Computed values

acid (H<sub>3</sub>O⁺) hydrolysis of the Zr–O bond of the Zr silicate cluster model ZrF<sub>3</sub>–OSi(OH)<sub>3</sub> in water, with 3 extra water molecules treated explicitly, 1 mol L⁻¹ etchant, via hydrolysis / ωB97M-V/C-PCM//B3LYP-D4 (remark: this method missed its lab check; the change with temperature is unreliable; B3LYP-D4 and ωB97M-V disagree, so the saddle may be misplaced; the metal has fewer neighbors than in many solids, so may react far more easily than its film; the metal may hold too few waters; ωB97M-V's barriers on metals are below measured ones; forms with a further bridge, which can be much lower, were left out) / log10 of the Eyring rate constant per bond (s⁻¹) at 80 °C and 1 M etchant: 12.9 / log10 of the Eyring rate constant per bond (s⁻¹) at 160 °C and 1 M etchant: 13.0
the aqueous cleavage of the Si-N bond of Si(OH)3-NH2 (a cluster model of silicon nitride) by HF2⁻, 1 further explicit water, etchant at 1 mol/L, associative path / DLPNO-CCSD(T)/CBS//B3LYP-D4 plus ωB97M-V/SMD solvation (remark: this method missed its lab check; the change with temperature is unreliable; with so few waters the barrier may be far off; ωB97M-V's Si-N barriers are far below those from measured etch rates) / log10 of the Eyring rate constant per bond (s⁻¹) at 80 °C and 1 M etchant: 4.0
aqueous-phase reaction of HF<sub>2</sub>⁻ with SiH<sub>2</sub>(SiH<sub>3</sub>)-SiH<sub>3</sub> (Si cluster model) that breaks the Si-Si bond, no extra explicit H2O, [etchant] = 1 M, associative mechanism / r2SCAN-D4/SMD//B3LYP-D4 (remark: this method missed its lab check; the change with temperature is unreliable; with so few waters the barrier may be far off) / log10 of the Eyring rate constant per bond (s⁻¹) at 80 °C and 1 M etchant: 0.8
Si–O bond-breaking reaction of H<sub>3</sub>PO<sub>4</sub> with the gallium silicate cluster Si(OH)<sub>3</sub>-OGa(OH)<sub>2</sub>(H<sub>2</sub>O) in water, 1 M etchant, 3 more waters treated explicitly, associative channel / ωB97M-V/C-PCM//B3LYP-D4 (remark: this method missed its lab check; the metal has fewer neighbors than in many solids, so may react far more easily than its film; the metal may hold too few waters; forms with a further bridge, which can be much lower, were left out) / log10 of the Eyring rate constant per bond (s⁻¹) at 25 °C and 1 M etchant: 0.6